Calculated properties

When Cd5S3Se2 [I-4m2] (-2% uniaxial strain along [001]) is calculated with r2SCAN, the elastic strain energy is 0.795 meV atom⁻¹ and the uniaxial stress (+ tensile, − compressive) is -0.460 GPa. When InAlSb2 [P-4m2] (+1% biaxial strain in the (001) plane) is calculated with mBEEF, the elastic strain energy is 1.454 meV atom⁻¹ and the mean biaxial stress (tension positive) is 0.720 GPa. We ran PBEsol on Ge1 Mg6 O8 [Fm-3m] (-4.5% biaxial strain in (001), no Poisson relaxation) and found that its elastic strain energy is 52.20 meV atom⁻¹ and its mean biaxial stress (tension positive) is -20.83 GPa. We ran PET-OMat-S (machine-learned potential) on Be1 S3 Te2 Zn4 [R3m] (biaxial ε∥ = -1%, (10-10) plane) and found that its elastic strain energy is 1.513 meV atom⁻¹ and its mean biaxial stress (tension positive) is -1.061 GPa. We ran GAM on β-SiC (biaxial ε∥ = +4.5%, (111) plane) and found that its elastic strain energy is 67.97 meV atom⁻¹ and its mean biaxial stress (tension positive) is 21.81 GPa. We ran PBEsol on As1 Mg2 P3 Sn2 [C2] (biaxial ε∥ = +1.5%, (001) plane) and found that its elastic strain energy is 3.125 meV atom⁻¹ and its mean biaxial stress (tension positive) is 1.301 GPa. When chalcopyrite AgGaS2 (uniaxially strained by +1.5% along [001]) is calculated with WC, the elastic strain energy is 0.457 meV atom⁻¹ and the uniaxial stress (+ tensile, − compressive) is 0.494 GPa. We ran PBEsol on Ga4 O7 Sr1 [C2/c] (uniaxially strained by +1.6% along [001]) and found that its elastic strain energy is 1.542 meV atom⁻¹ and its uniaxial stress (+ tensile, − compressive) is 2.192 GPa. We ran rVV10 on S2 Sb1 [C2/m] (biaxial ε∥ = -0.5%, (001) plane) and found that its elastic strain energy is 0.322 meV atom⁻¹ and its mean biaxial stress (tension positive) is -0.427 GPa. We ran LDA on O3 Pd1 Se1 [P2_1/m] (biaxial ε∥ = -2.4%, (001) plane) and found that its elastic strain energy is 2.467 meV atom⁻¹ and its mean biaxial stress (tension positive) is -1.034 GPa. When β-V2O5 [P2_1/m] (+2.4% biaxial strain in (001), no Poisson relaxation) is calculated with SCAN+rVV10 (remark: doubtful: the cell isn't fully relaxed), the elastic strain energy is 10.65 meV atom⁻¹ and the mean biaxial stress (tension positive) is 6.415 GPa. We ran SOGGA on beta-PbO2 (uniaxially strained by +0.75% along [100]) and found that its elastic strain energy is 0.084 meV atom⁻¹ and its uniaxial stress (+ tensile, − compressive) is 0.361 GPa.